{"formula": "Ti-O bond scission in Ti(OH)3-OSi(OH)3 (Ti silicate cluster model) by H2O2 in water without O-O bond cleavage", "case": "3 further explicit waters, etchant at 1 mol/L, a path on which the metal first binds the new group", "xc": "LC-ωPBE-D3(BJ)/SMD//B3LYP-D4", "remark": "this method missed its lab check; the change with temperature is unreliable; a lower path may exist; the metal has fewer neighbors than in many solids, so may react far more easily than its film; the metal may hold too few waters; ωB97M-V's barriers on metals are below measured ones; forms with a further bridge, which can be much lower, were left out", "per-bond log10 TST rate (rate in s⁻¹) for 1 M etchant at T = 80 °C": 3.7}
{"formula": "the third intermediate in the aqueous cleavage of the Si-O bond of Si(NH2)3-OSiH3 (a cluster model of silicon oxynitride) by acid hydrolysis with H3O⁺", "case": "3 further explicit waters, etchant at 1 mol/L, associative path; at this point: adduct", "xc": "B3LYP-D4/C-PCM", "silicon–oxygen separation along the bond to the leaving group [Å]": 1.724}
{"formula": "sinoite (Si2N2O)", "case": "B_Si center, charge -1, C1 symmetry, local vibrational mode: the 2nd highest of 3, mostly of atoms other than the defect's B, in a phonon gap", "xc": "PBEsol at r2SCAN's lattice", "remark": "its lab check passed, but had no case like this", "harmonic frequency ω [1/cm]": 850}
{"formula": "amorphous WO3 with 4.1 OH per nm² (a model of tungsten's native oxide)", "case": "reaction [C2H3O2]* + MoO2Cl2 → Cl* + [C2H3O2]MoO2Cl at a full inhibitor layer of acetic acid (bound by AcOH + OH* → C2H3O2* + H2O; 3.4 per nm²), 1.46 nm² cell, gas at 10 Pa", "xc": "transition-state theory on r2SCAN+rVV10", "remark": "not checked against measurements; one patch of a glass that a learned potential made; with estimated vibrations", "log10 of the frequency factor for reaction of the adsorbed molecule in s⁻¹ at 400 °C": 13.2, "log10(k/s⁻¹) from the adsorbed state at 400 °C": -2.3}
{"formula": "c-BP", "case": "Cu_i center, charge +1", "xc": "PBEsol", "isotropic on-site force constant of Cu [eV/Å²]": 9.4}
{"formula": "single gas-phase pair of neutral N and K atoms", "case": "lowest electronic state found, head-on collision, by centre-of-mass energy", "xc": "scalar-relativistic LDA", "remark": "not checked against measurements", "minimum approach distance at an energy of 1000 eV [Å]": 0.3331, "minimum approach distance at an energy of 3000 eV [Å]": 0.2018}
{"formula": "surface decomposition of Si2Cl6* to SiCl2SiCl3* + Cl* on the Si termination of NbSi2(10-12)", "xc": "harmonic transition-state theory on rev-vdW-DF2", "remark": "this method missed its lab check on barriers", "base-10 logarithm of the forward reaction rate constant in s⁻¹ at 200 °C": 9.2, "base-10 logarithm of the forward reaction rate constant in s⁻¹ at 300 °C": 9.7, "base-10 logarithm of the forward reaction rate constant in s⁻¹ at 400 °C": 10.1, "log10 of the reverse reaction rate per site in s⁻¹ at unit coverages and 300 °C": -2.1, "log10 of the probability of reaction per surface impingement from the gas at 300 °C": -3.2}
{"formula": "electron-impact fragmentation of OsO4 gas into the cation OsO3⁺ and the atomic anion O⁻", "xc": "CCSD(T)//ωB97X-D3(BJ)", "remark": "not checked against measurements; some of this molecule's thresholds have a large triples correction", "reaction threshold energy from thermochemistry at 0 K [eV]": 14.16}
{"formula": "amorphous In-Ga-Zn-O (In:Ga:Zn = 4:2:3)", "case": "O atom (bonded to 1 In, 1 Ga and 2 Zn; 3.60 Å from the defect) at interstitial H (charge -1; as a hydroxyl; nearest metals In at 2.4 Å, In at 2.5 Å, Ga at 2.9 Å, Ga at 2.9 Å and In at 3.1 Å)", "xc": "r2SCAN", "remark": "such values missed their lab check; a learned potential made the glass; it may ionize in a larger cell; metals trap two of the electrons, and in HSE06 such forms are almost never as stable as charge +1; includes a lasting rearrangement of the glass", "NQCC C_Q for ¹⁷O [MHz]": -2.68, "EFG asymmetry parameter η": 0.29}
{"formula": "adatom of Mo on free-standing monolayer MoS2 (2H) under 2% biaxial compression", "xc": "r2SCAN+rVV10+SOC", "remark": "the same atoms are lower as another defect; such values missed their lab check", "ε(0/+) − E_v [eV]": 1.03, "E_c − ε(0/+) [eV]": 0.90, "Fermi-level position of the +1/0 charge-state transition, with the vacuum level as zero [eV]": -5.00, "ε(-/0) − E_v [eV]": 1.91, "E_c − ε(-/0) [eV]": 0.01, "Fermi-level position of the 0/-1 charge-state transition, with the vacuum level as zero [eV]": -4.12}
{"formula": "Hf–O bond cleavage in Hf(OH)3-OHf(OH)3 (a cluster model of HfO2) by aqueous NH2OH attacking through its O atom", "case": "3 further explicit waters, etchant at 1 mol/L, a path on which the metal first binds the new group", "xc": "PBE0-D3(BJ)/SMD//B3LYP-D4", "remark": "this method missed its lab check; includes the metal's uptake of water; the metal may hold too few waters; forms with a further bridge, which can be much lower, were left out", "Gibbs free energy change from the separated reactants to the product complex at 25 °C [kJ/mol]": -49.4}
{"formula": "Be-Si co-doped wurtzite AlN with 12.5% Be and 12.5% Si on the cation sites", "case": "stress-free, one quasi-random Al36Be6Si6N48 cell", "xc": "r2SCAN+rVV10", "static dielectric tensor component ε_11 = ε_22 at constant strain (3 ∥ c)": 8.41, "ε_33^S (static)": 9.96}